formula	space group	theory	remark	formation energy referenced to the Pm-3m phases of Ti3InN and Ti3GaN [meV per atom]
Ti9InGa2N3	P-3m1, no. 164	PBEsol	doubtful: the cell and its end members may not have kept one structure	3.682